Calculated properties

Sc4Ir3Ag in R-3m, neutral Ir_Ag, 32-atom cell by DFT (r2SCAN) -> density of electronic states g(E) within roughly 0.4 eV on either side of the Fermi level 0.430 states/eV per atom
V12CuGe3 in Pmmm, neutral Vac_V (site 5 of 5), 32-atom cell, from the pure elements by SOGGA11 (remark: doubtful: it includes the strain energy of another functional's geometry) -> formation energy 1.13 eV
MnPt4Pd3 in I4/mmm, neutral Pt-on-Mn antisite, 32-atom cell by DFT (r2SCAN) -> average outward displacement of the defect's nearest neighbors 0.019 Å, largest host-atom relaxation distance 0.035 Å
Sr2TeBr2 in R-3m by rVV10 -> ΔH_f -2.14 eV/atom